Simulation summary

[HSE06 ΔSCF on r2SCAN+rVV10 geometries] α-cristobalite SiO2(101) surface with 4.9 single silanol groups per nm², C atom (in C6H16NSi; bonded to 2 H, N and C; one of 2 alike) of the adsorbed product of the step O-H* + SiMe3(NEt2) → O-SiMe2(NEt2)* + CH4, 0.61 nm⁻² coverage (remark: not checked against measurements; the product may have lower forms): core-level C 1s binding-energy shift (relative to C bonded to 2 H, N and C in gaseous SiMe3(NEt2)) = 0.02 eV
[PBEsol ΔSCF on r2SCAN+rVV10 geometries] HfO2(001) (monoclinic, clean surface), C atom (in C3H9Si; bonded to 3 H and Si; one of 3 alike) of reacted SiMe3Cl (split into C3H9Si (on O) and Cl (on Hf)), 0.95 nm⁻² coverage (remark: not checked against measurements; the surface is metastable, as it has a lower form; other products may be lower): C 1s binding energy minus that of C bonded to 3 H and one Si in Si(CH3)3Cl gas = -0.83 eV
[RPBE ΔSCF on r2SCAN+rVV10 geometries] (2×2)-O/Ru(0001) (0.25 ML, hcp hollow), C atom (bonded to 2 H, O and C; one of 4 alike) of intact adsorbed Si(OEt)4, 0.99 nm⁻² coverage (remark: not checked against measurements; the hole is probably overscreened in this small cell): core-level C 1s binding-energy shift (relative to C bonded to 2 H, O and C in gaseous Si(OEt)4, after adding the adsorbate-free surface's work function) = -0.55 eV
[r2SCAN ΔSCF on r2SCAN+rVV10 geometries] bare Mo(110), C atom (bonded to H and 2 C; one of 2 alike) of intact adsorbed RuCp2, coverage 0.89 per nm² (remark: not checked against measurements; partly dissociated, with a bond stretched by over 18%): C 1s XPS chemical shift vs. C bonded to H, 2 C and Ru in RuCp2 vapor with the work function of the adsorbate-free surface added = -1.52 eV, initial-state part of the C 1s shift (relative to C bonded to H, 2 C and Ru in gaseous RuCp2, after adding the adsorbate-free surface's work function) = 1.30 eV, final-state (screening) part of the C 1s shift (relative to C bonded to H, 2 C and Ru in gaseous RuCp2, after adding the adsorbate-free surface's work function) = -2.82 eV